DFT results

Calculations on a random solid solution of GdTi0.75Mn0.25O3 (space group Pnma, No. 62) with r2SCAN+U yield a formation energy from the elements of -3.44 eV per atom.
Calculations on a Mg vacancy defect (Vac_Mg) in BaMg2P2 (space group P-3m1, No. 164) with r2SCAN+rVV10 with HSE06 band edges yield an E(2-/1-) - E_VBM of 0.76 eV and an E_CBM - E(2-/1-) of 1.02 eV.
With r2SCAN+rVV10, we obtain for a (0 0 1)-oriented surface of BaSb2F12 (barium hexafluoroantimonate) (space group P-1, No. 2) (outermost layer F, subsurface F and F) an E_surf of 0.14 J/m^2.
With r2SCAN+rVV10, we obtain for a neutral P vacancy in Al4(P2S6)3 (space group C2) (site 4c at 0.15 0.18 0.83, P-rich) (remark: ends as S on P's site beside a vacancy of S) an E_f of 2.30 eV.
Calculations on a Fe substitutional on Nb (Fe_Nb) in fergusonite yttrium niobate with r2SCAN with HSE06 band edges yield a zero-phonon energy for electron capture at a centre of charge -1 of 3.14 eV, a reorganization energy for electron capture by the q = -1 defect of 1.32 eV, a mean phonon energy ħω for electron capture at q = -1 of 70 meV, a lower-bound Huang-Rhys factor for capture of an electron by the defect with charge -1 of 19.1, a classical activation energy for non-radiative electron capture by a centre of charge -1 of 0.62 eV and an emission peak energy for radiative electron capture in charge state -1 of 1.81 eV.
With r2SCAN with HSE06 band edges, we obtain for a Si vacancy defect (Vac_Si) in chalcopyrite cadmium silicon phosphide a no. of unpaired electrons for defect charge +2 of 0.00, a no. of unpaired electrons for defect charge 0 of 0.00, a no. of unpaired electrons for defect charge -2 of 0.00, a no. of unpaired electrons for defect charge -3 of 1 and a no. of unpaired electrons for defect charge -4 of 0.00.
Calculations on a (0 0 1)-oriented surface of AlPt2SbTi2 (space group I-42d, No. 122) (outermost layer 2 Pt, subsurface Ti2AlSb, from the bulk band edges) with HSE yield an EA of 3.81 eV.
Calculations on an Y–vacancy defect pair (Y_Hf–Vac_O) in ordered Hf0.5Zr0.5O2 (space group Pc, No. 7) (an ordered alloy) with HSE (remark: shallow levels aren't counted) yield an upper limit of the stable charge-state range of 1 e and a lowest charge at which the defect is stable of -3 e.